rhombohedral Li2CoAlO4 [R-3m]
functional: r2SCAN meta-GGA
mass per unit volume: 4.27 g/cm³
E_hull (compound itself excluded from the hull): 1 meV/atom
cohesive energy: 5.21 eV atom⁻¹

monoclinic ZnP2O6 [C2]
functional: r2SCAN meta-GGA
mass per unit volume: 3.21 g/cm³
E_hull (compound itself excluded from the hull): 16 meV/atom
cohesive energy: 5.01 eV atom⁻¹
observed: ZnP2O6 (amorphous): density 2.88 g/cm³ (melt-quenched glass)